[DD-PBE0] interstitial O in amorphous InGaZnO4 of low density (4.75 g/cm³), at a site where it rests at charge 0 as a peroxide ion, with O bonded to Ga at 1.94 Å, Zn at 2.21 Å, and O bonded to Ga at 2.05 Å, In at 2.21 Å (remark: a learned potential made the glass; not checked against measurements, and a related check on crystals missed; one site in one model; includes a lasting rearrangement of the glass): transition level below conduction band (0/-2) = 1.93 eV, transition level above valence band (0/-2) = 2.32 eV